DFT results

Calculations on Zn$_5$CdMgO$_7$ (R3m, rhombohedral) with HSE yield a formation energy of -1.6 eV/atom.
With PET-OMAD-S (machine-learned potential), we obtain for ordered Mg$_{0.5}$Cd$_{0.5}$Se$_{0.75}$Te$_{0.25}$ (Cm, monoclinic) a formation energy of -0.8 eV/atom.
With SevenNet-0 (machine-learned potential), we obtain for Ni$_2$SrB$_2$N (I4/mmm, tetragonal) a formation energy of -0.6 eV/atom.
With r2SCAN+rVV10, we obtain for ZrKAsO$_5$ (C2/c, monoclinic) a formation energy of -2.5 eV/atom.
Calculations on Ga$_2$CuAsS$_2$ (I$\bar{4}$m2, tetragonal) with N12 yield a formation energy of -0.5 eV/atom.
With MACE-MPA-0 (machine-learned potential), we obtain for Nb$_4$C$_3$N (Cmmm, orthorhombic) a formation energy of -0.7 eV/atom.
With MACE-MPA-0 (machine-learned potential), we obtain for InNiRhZr (F$\bar{4}$3m, cubic) a formation energy of -0.5 eV/atom.
Calculations on LaAu2ZnGe2 (P-3m1) with GGA-PBEsol yield a formation energy of -0.5 eV/atom.